{"compound": "substitutional Cr on the Mo site with an adjacent H adatom in freestanding single-layer 2H-MoS2", "method": "HSE", "remark": "a hybrid suits the metal reservoir poorly; not checked against measurements", "formation energy when neutral (from bcc Cr, H2 gas and bcc Mo) [eV]": 2.32}
{"compound": "product complex of the gas-phase silylation Mo((CH3)3CN)2(N(CH3)2)2 + Si2H6 → Mo((CH3)3CN)2(N(CH3)2)(SiH3) + SiH3N(CH3)2", "system": "singlet", "method": "PW6B95-D3(BJ)//ωB97X-D3(BJ)", "remark": "not checked against measurements", "enthalpy at 298 K relative to the separated reactants [kJ/mol]": -54.9}
{"compound": "Ge dangling bond (backed by two Si and one Ge) with added H near the interface of SiO2 on relaxed Si0.25Ge0.75(001)", "system": "0.9 Å into the Si0.25Ge0.75 from interface 1", "method": "HSE", "remark": "one site in one model; a lower structure may be missing; this method missed its lab check", "binding energy (positive if bound) relative to interstitial H 8.6 Å into the Si0.25Ge0.75 (Fermi level at the VBM of Si0.25Ge0.75) [eV]": 2.14, "binding energy (positive if bound) relative to interstitial H 8.6 Å into the Si0.25Ge0.75 (Fermi level at mid-gap of Si0.25Ge0.75) [eV]": 2.22, "binding energy (positive if bound) relative to interstitial H 8.6 Å into the Si0.25Ge0.75 (Fermi level at the CBM of Si0.25Ge0.75) [eV]": 1.39}
{"compound": "β-SiC", "system": "Na replacing C", "method": "r²SCAN with HSE06 band edges", "highest stable charge [e]": 3, "lowest stable charge [e]": 0.00}
{"compound": "diamond-cubic Ge", "space_group": "Fd-3m", "system": "Ni interstitial, with the pure elements as reservoirs", "method": "HSE", "remark": "an unsure finite-size correction; a lower state may be missing; a hybrid suits this metal reservoir poorly; not checked against measurements", "formation energy with Fermi level in mid gap [eV]": 1.24, "most stable charge with Fermi level in mid gap [e]": 0.00, "formation energy with Fermi level at valence band top (charge +1) [eV]": 1.16, "formation energy with Fermi level at valence band top (charge 0) [eV]": 1.24}
{"compound": "gas-phase reaction ScI → Sc + I", "method": "CCSD(T)//PBE0-D3(BJ)", "remark": "not checked against measurements; a ground state's spin is unsure; the program warned about an electronic state", "bond dissociation enthalpy at 298 K [kJ/mol]": 286.7}
{"compound": "antipolar orthorhombic (Pbca) Hf0.5Zr0.5O2 with Ce on 6.25% of the cation sites", "system": "clamped to the polar phase's (001) plane at -2% biaxial strain, in its own lowest orientation, one quasi-random Hf15Zr15Ce2O64 cell", "method": "HSE06 on r²SCAN+rVV10 geometries", "remark": "not checked against measurements", "highest filled level relative to the polar Pca21 film's (aligned at the anions) [eV]": -0.16, "lowest empty level relative to the polar Pca21 film's (aligned at the anions) [eV]": -0.14}
{"compound": "monoclinic HfO2", "space_group": "P21/c", "system": "interstitial Au, charge 0, spin 1/2, about C1 symmetry, nucleus: O with 4 Hf at 2.06 to 2.46 Å and 1 Au at 2.35 Å, 2.35 Å from the atom with the most spin", "method": "r²SCAN on HSE06 geometries", "remark": "this charge is never the stable one", "quadrupole coupling eQVzz/h of ¹⁷O [MHz]": -1.37, "net spin on the atom (in its Voronoi cell) [electrons]": 0.083}
{"compound": "clean Ru(0001)", "system": "reaction phenol → C6H5O* + H* (by C-H scission), 1.01 nm² cell, gas at 10 Pa", "method": "transition-state theory on optB88-vdW//r²SCAN+rVV10", "remark": "r2SCAN+rVV10 missed its lab check on sticking probabilities; assumes that the H is carried off; with estimated vibrations", "log10 of the net rate per site in s⁻¹, ignoring competing reactions (150 °C)": 4.0, "log10 of the net rate per site in s⁻¹, ignoring competing reactions (250 °C)": 4.4, "log10 of the net rate per site in s⁻¹, ignoring competing reactions (350 °C)": 4.3, "log10 of the net rate per site in s⁻¹, ignoring competing reactions (450 °C)": 4.3}
{"compound": "adsorbate-free amorphous Al2O3", "system": "reaction Al* + Hhfac(g) → Al(hfac)* + H* (on O) at a top Al atom (originally bonded to 3 O), 1.11 nm² cell", "method": "HSE06-D3(BJ)//r²SCAN+rVV10", "remark": "not checked against measurements; one patch of a glass that a learned potential made", "reaction energy of the ligand's uptake [eV]": -2.91}
{"compound": "Si(100)-(2×1), with one H on each dimer atom", "system": "C atom (in C4H12NSi; bonded to 2 H, N and C; one of 2 alike) of the adsorbed product of the step Si-H* + SiH2(NEt2)2 → Si-SiH2(NEt2)* + HNEt2, coverage 0.85 per nm²", "method": "PBEsol ΔSCF on r²SCAN+rVV10 geometries", "remark": "not checked against measurements; the product may have lower forms", "core-level C 1s binding-energy shift (relative to C bonded to 2 H, N and C in gaseous SiH2(NEt2)2) [eV]": -0.69}
{"compound": "monoclinic ZrO2", "space_group": "P21/c", "system": "Au interstitial, in the growth that favours it most, with chemical potentials relative to the elements of 0 eV for Au", "method": "r²SCAN with HSE06 band edges", "remark": "a lower state may be missing; not checked against measurements", "formation energy with Fermi level at valence band top (charge +2) [eV]": 0.44, "formation energy with Fermi level at valence band top (charge +1) [eV]": 2.56, "formation energy with Fermi level at valence band top (charge 0) [eV]": 6.38, "formation energy with Fermi level at valence band top (charge -1) [eV]": 9.75, "formation energy with Fermi level in mid gap [eV]": 5.16}
{"compound": "Ni(cyclo[CCHCHCHCH])(NO) adsorbed on Al/Ni-terminated NiAl(110)", "method": "rev-vdW-DF2", "net Bader charge on the adsorbate [e]": -2.33, "work function change on adsorption (one adsorbate per 0.94 nm²) [eV]": -0.43, "highest harmonic wavenumber of the adsorbate [cm-1]": 3146}
{"compound": "tetragonal (P42/nmc) Hf0.25Zr0.75O2 with Ce on 3.12% of the cation sites", "system": "stress-free, one quasi-random Zr24Hf7CeO64 cell", "method": "r²SCAN+rVV10", "shortest edge of the pseudocubic cell [Å]": 5.085, "middle edge of the pseudocubic cell [Å]": 5.085, "longest edge of the pseudocubic cell [Å]": 5.204}
{"compound": "intermediate 1 in the scission of the Ge-Sn bond of GeSn (cluster model GeH2(OH)-SnH3) by the HF2⁻ anion in an aqueous medium", "system": "3 further explicit waters, etchant at 1 mol/L, direct path with no adduct; at this point: with the bond broken and a new group on the center", "method": "ωB97M-V/SMD//B3LYP-D4", "Ge-Sn Wiberg bond order (bond to the leaving group)": 0.03, "intrinsic atomic orbital charge on the central Ge [e]": 1.24, "intrinsic atomic orbital charge on the leaving Sn [e]": -0.20, "Ge-F Wiberg bond order (new bond)": 0.59}
{"compound": "reaction MoCp2Cl2* + Al(CH3)3* → MoCp2Cl* + Al(CH3)3Cl* on Mo(110)", "method": "rev-vdW-DF2", "remark": "this method puts whole depositions too far uphill; a pose with a barely broken bond is lower", "reaction energy (each species adsorbed separately) [eV]": -2.09}
{"compound": "gas-phase reaction HfCl3(acac) → HfCl2(acac) + Cl", "system": "acac: acetylacetonato", "method": "a collision-limit estimate on r²SCAN-D4//PBE0-D3(BJ)", "remark": "not checked against measurements", "log10 of an upper bound on the high-pressure rate constant in s⁻¹ (200 °C)": -29.1, "log10 of an upper bound on the high-pressure rate constant in s⁻¹ (300 °C)": -21.1, "log10 of an upper bound on the high-pressure rate constant in s⁻¹ (400 °C)": -15.5}
{"compound": "amorphous In-Zn oxide (In:Zn = 1:3)", "system": "O atom (bonded to 1 In and 3 Zn at 2.01 to 2.16 Å), defect-free, quenched sample 1", "method": "LAK on r²SCAN geometries", "remark": "such values missed their lab check; a learned potential made the glass", "quadrupole coupling C_Q of ¹⁷O [MHz]": 1.95}
{"compound": "TiN(111), with a full layer of O in the places of the next N, and H on one O in three", "system": "O atom (in O2; bonded to O, and to Ti of the surface; one of 2 alike) of reacted O3 (split into O (on Ti) and O2 (on Ti)), coverage 1.08 per nm²", "method": "r²SCAN ΔSCF on r²SCAN+rVV10 geometries", "remark": "its lab check passed, but had no case like this; an idealized termination; other products may be lower", "core-level O 1s binding energy (from the Fermi level, calibrated to one measured line) [eV]": 531.48}
{"compound": "surface reaction WOI4_ads → WOI3_ads + I_ads on single-crystal W(110)", "method": "r²SCAN+rVV10//rev-vdW-DF2", "remark": "the same calculation in rev-vdW-DF2 missed its lab check; a reactant or product has no intact minimum", "energy of the transition state relative to the gas-phase reactant [eV]": -7.90}
{"compound": "hydroxylated α-quartz SiO2(0001) (9.7 geminal silanols/nm²)", "system": "ordered monolayer of the silanetriol C8H20O3Si (O-H* + R-Si(OH)3 → O-Si(OH)2R* + H2O, R = octyl), 3.25 molecules per nm², 2 per cell", "method": "rev-vdW-DF2", "remark": "this kind of calculation missed its lab check; such tilts were far too large; the silanes aren't cross-linked", "mean tilt of the tails from the surface normal [degrees]": 33.5}
{"compound": "gas-phase reaction InMe2(NHtBu) → InMe2 + NHtBu", "method": "ωB97M-V//PBE0-D3(BJ)", "remark": "not checked against measurements", "bond dissociation enthalpy at 298 K [kJ/mol]": 297.1, "Gibbs energy of reaction at 298 K and 1 bar [kJ/mol]": 240, "Gibbs energy of reaction at 500 K and 1 bar [kJ/mol]": 199, "Gibbs energy of reaction at 700 K and 1 bar [kJ/mol]": 158}
{"compound": "the C11b WSi2(110) / 7.1 N atoms per nm² / C11b WSi2(110) junction", "system": "listed from the bottom up, close-packed rows parallel", "method": "r²SCAN", "remark": "this method missed its lab check; an idealized interface; a lower structure may exist", "work of separation (at the weakest cut) [J/m²]": 3.00}
{"compound": "TiF2 on the Si-terminated C49-TiSi2(021) surface (a < c < b)", "method": "optB88-vdW//rev-vdW-DF2", "remark": "the same calculation in rev-vdW-DF2 missed its lab check; the surface itself rearranges", "formation energy (against Ti(s), HF(g) and H2(g)) [eV]": -4.20}
{"compound": "wz-GaN:Ca,Ti with 16.7% Ca and 16.7% Ti as percentages of all cation sites", "system": "(0001) film at -2% biaxial strain, one quasi-random Ga32Ca8Ti8N48 cell", "method": "GGA-PBEsol", "remark": "not checked against measurements", "static permittivity perpendicular to c (at fixed strain)": 11.99, "static permittivity along c (at fixed strain)": 14.09}
{"compound": "HfO2 with the monoclinic P21/c structure and dual cation substitution by Sc (12.5%) and Ta (12.5%)", "system": "stress-free, one quasi-random Hf24Sc4Ta4O64 cell", "method": "r²SCAN+rVV10", "density [g/cm³]": 9.535, "effective polar phonon frequency [cm-1]": 346}
{"compound": "amorphous InGaZnO4 of low density (5.53 g/cm³)", "system": "Ga atom (bonded to 4 O; 3.72 Å from the defect) at interstitial H (charge -1; as a hydroxyl; nearest metals Zn at 2.6 Å, In at 2.8 Å, Ga at 2.9 Å, Ga at 2.9 Å and In at 3.1 Å)", "method": "LAK on r²SCAN geometries", "remark": "such values missed their lab check; a learned potential made the glass; it may ionize in a larger cell; metals trap two of the electrons, and in HSE06 such forms are almost never as stable as charge +1; the sign means little, as η is near 1", "quadrupole coupling C_Q of ⁷¹Ga [MHz]": -17.3}
{"compound": "amorphous SiO2 (OH/Si = 1/6, modeled as Si36O75H6)", "system": "one CO2 molecule", "method": "transition-state theory on PBE0-D3(BJ) on r²SCAN+rVV10 geometries", "remark": "not checked against measurements; the glass is a bond-switching model; uncertain by an order of magnitude or more; a real film may be far more permeable; in some cells a lower path may be missing", "log10 of the permeability in mol/(m s Pa) (dilute gas, 200 °C, median over 5 cells)": -22.3, "log10 of the permeability in mol/(m s Pa) (dilute gas, 400 °C, median over 5 cells)": -20.2}
{"compound": "the aqueous reaction HF + [Si(OH)3(OAl(OH)3)]⁻ → Si(OH)4 + [AlF(OH)3]⁻", "system": "undissociated molecules at 1 mol/L in pure water, no explicit solvent", "method": "r²SCAN-D4/SMD//B3LYP-D4", "remark": "checked against only a few measurements; the continuum hydrates HF too weakly; continuum solvation is poor at so high a charge", "Gibbs energy of reaction at 25 °C [kJ/mol]": -41.3}
{"compound": "hexagonal BN", "system": "Br replacing N", "method": "DD-RSH-CAM", "distance from the Br atom to its nearest neighbour, B (charge -2) [Å]": 1.97, "displacement of the Br atom from the lattice site (charge -2) [Å]": 1.86}
{"compound": "an antiparallel bilayer of SnS2 on H-MoTe2 sliding from AbA BaC to AbA CbA stacking", "system": "sites lettered from the bottom, anions in capitals, strained to a common lattice", "method": "rev-vdW-DF2", "remark": "not checked against measurements; rough, as the gap is nearly or fully closed", "change in the electrostatic potential step (vacuum above minus below) [mV]": -15.9, "switchable 2D polarization (half the magnitude of the change in the vertical dipole per area) [pC/m]": 0.070}
{"compound": "Cl_O in amorphous Ga-Zn oxide (Ga:Zn = 1:5)", "system": "at an O site originally bonded to Ga at 1.82 Å, Zn at 1.94 Å, Zn at 2.07 Å, Zn at 2.11 Å", "method": "r²SCAN", "remark": "a learned potential made the glass; not checked against measurements; one site in one model; the ion has left its site, so it's more like an interstitial near a neutral vacancy", "transition level below conduction band (+1/-1) [eV]": -0.19}